DFT results

NbSe2 (space group P63mc), +1% uniaxial strain along [11-20], other dimensions held by rev-vdW-DF2 → average DOS within approximately ±0.4 eV of the Fermi level 0.748 states/eV per atom, strain energy per atom 0.841 meV atom⁻¹, uniaxial tensile stress (negative in compression) 1.388 GPa
triclinic SrCaCo$_4$Al$_4$N$_8$ (space group #1) by DFT (PBEsol) → average DOS within approximately ±0.4 eV of the Fermi level 0.501 states/eV per atom, spin polarisation near the Fermi level -13.41 %, max. atomic spin moment m$_s$ 0.684 μ_B
orthorhombic CuMnZrS$_4$ (space group #74) by mBEEF → average DOS within approximately ±0.4 eV of the Fermi level 0.288 states/eV per atom, spin polarisation near the Fermi level 90.62 %, max. atomic spin moment m$_s$ 4.029 μ_B
triclinic C12H16Cl2AuN4O2 (space group P-1, triclinic) by r2SCAN+D3(BJ) (remark: doubtful: a missing or small moment may come from starting with too little spin, or none) → average DOS within approximately ±0.4 eV of the Fermi level 0.074 states/eV per atom
trigonal ZrSnPt$_3$Se$_{10}$ (space group #156) by hybrid DFT (HSE06) → average DOS within approximately ±0.4 eV of the Fermi level 0.074 states/eV per atom
ZrMo6P4 (space group P-6m2), on the lattice of ZrFe6P4 by revTPSS → average DOS within approximately ±0.4 eV of the Fermi level 0.656 states/eV per atom
Sc2Pt8P (space group P4/mmm), at 4.5 GPa by DFT (LDA) → average DOS within approximately ±0.4 eV of the Fermi level 0.379 states/eV per atom
tetragonal Pd$_8$Mn (space group #139), ferromagnetic order by OFR2 → average DOS within approximately ±0.4 eV of the Fermi level 1.222 states/eV per atom, spin polarisation near the Fermi level 9.65 %, max. atomic spin moment m$_s$ 3.960 μ_B